Calculated properties

DFT (r2SCAN) gives an O vacancy holding one H (charge 0; as H on metal; the missing O was bonded to 3 In and 1 Ga; nearest metals Ga at 1.7 Å, In at 2.2 Å, In at 2.7 Å, In at 2.8 Å and Ga at 3.5 Å) in amorphous oxide of In and Ga in the atomic ratio 1:1 (remark: not checked against measurements; a learned potential made the glass; this form is never the stable one in HSE06) an rms width of the whole ESR spectrum from In, Ga and H hyperfine coupling of 114.3 mT, an rms width of the whole ESR spectrum from In, Ga and H hyperfine coupling with the dominant nucleus omitted of 74.0 mT and a spin participation ratio (as a fraction of a cell of about 180 atoms) of 0.037.

LAK on r2SCAN geometries predicts that an O vacancy holding one H (charge 0; as H on metal; the missing O was bonded to 2 Ga and 1 Zn; nearest metals Ga at 1.7 Å, Ga at 1.8 Å, Zn at 2.0 Å, Zn at 3.8 Å and In at 3.8 Å) in amorphous InGaZnO4 (remark: not checked against measurements; a learned potential made the glass; it may ionize in a larger cell; this form is never the stable one in HSE06) has an rms width of the whole ESR spectrum from In, Ga and H hyperfine coupling of 89.8 mT, an rms width of the whole ESR spectrum from In, Ga and H hyperfine coupling with the dominant nucleus omitted of 6.0 mT and a spin participation ratio (as a fraction of a cell of about 170 atoms) of 0.035.

HSE06 on r2SCAN geometries gives an O vacancy holding one H (charge 0; as H on metal; the missing O was bonded to 1 Ga and 2 Zn; nearest metals Zn at 1.7 Å, Ga at 1.9 Å, Zn at 2.3 Å, Zn at 3.2 Å and Zn at 3.4 Å) in amorphous oxide of Ga and Zn in the atomic ratio 1:2 (remark: not checked against measurements; a learned potential made the glass; it may ionize in a larger cell; this form is never the stable one in HSE06) an rms width of the whole ESR spectrum from In, Ga and H hyperfine coupling of 83.0 mT, an rms width of the whole ESR spectrum from In, Ga and H hyperfine coupling with the dominant nucleus omitted of 2.7 mT and a spin participation ratio (as a fraction of a cell of about 160 atoms) of 0.033.

LAK on r2SCAN geometries gives an O vacancy with one H 2.2 Å away (charge 0; as H on metal; the missing O was bonded to 3 Ga; the metals nearest to the vacant site are Ga at 1.6 Å, Ga at 1.7 Å, Ga at 2.4 Å, Ga at 3.7 Å and Ga at 3.7 Å) in amorphous In-Ga-Zn oxide (In:Ga:Zn = 1:4:1) (remark: not checked against measurements; a learned potential made the glass; this form is never the stable one in HSE06) an rms width of the whole ESR spectrum from In, Ga and H hyperfine coupling of 69.3 mT, an rms width of the whole ESR spectrum from In, Ga and H hyperfine coupling with the dominant nucleus omitted of 13.5 mT and a spin participation ratio (as a fraction of a cell of about 170 atoms) of 0.032.